According to r²SCAN, orthorhombic VRu₃P₂ [Pmc2₁] has a d ln μ/d ln V of the magnetic moment μ of 3.00 and a bulk modulus of elasticity of 238 GPa.

At the r²SCAN level, tetragonal BaSr₂In [P4mm] shows a d ln μ/d ln V of the magnetic moment μ of -0.18 and a bulk modulus of elasticity of 15.8 GPa.

According to r2SCAN+U, FeAu2F8 [P21/c] has a d ln μ/d ln V of the magnetic moment μ of -0.02 and a bulk modulus of elasticity of 20.1 GPa.

At the r²SCAN level, orthorhombic ZnMnZrS₄ [Imma] shows a d ln μ/d ln V of the magnetic moment μ of 0.23 and a bulk modulus of elasticity of 75.1 GPa.

According to r²SCAN, Yb2O2S [P-3m1] has a d ln μ/d ln V of the magnetic moment μ of -0.15 and a bulk modulus of elasticity of 127 GPa.

According to r2SCAN+U, monoclinic NiMn₃(PO₄)₄ [Pm] has a d ln μ/d ln V of the magnetic moment μ of 0.23 and a bulk modulus of elasticity of 66.8 GPa.

At the r2SCAN+U level, Ba2CaFeO6 [Fm-3m] shows a d ln μ/d ln V of the magnetic moment μ of 0.26 and a bulk modulus of elasticity of 118 GPa.

According to r²SCAN, hexagonal La₂IrAl₃ [P6₃/mmc] has a d ln μ/d ln V of the magnetic moment μ of -10.4 and a bulk modulus of elasticity of 77.0 GPa.

According to r²SCAN, monoclinic Ni₂Rh₂IrPt₂ [C2/m] has a d ln μ/d ln V of the magnetic moment μ of 4.02 and a bulk modulus of elasticity of 246 GPa.

According to r2SCAN+rVV10, tetragonal CaMnBi₂ [P4/nmm] has a d ln μ/d ln V of the magnetic moment μ of 0.20 and a bulk modulus of elasticity of 38.4 GPa.

According to r²SCAN, CaFeCoAs2 [I-4m2] has a d ln μ/d ln V of the magnetic moment μ of 1.16 and a bulk modulus of elasticity of 57.6 GPa.

At the r²SCAN level, orthorhombic Mg₂CoRuP₂ [Ibam] shows a d ln μ/d ln V of the magnetic moment μ of 2.31 and a bulk modulus of elasticity of 128 GPa.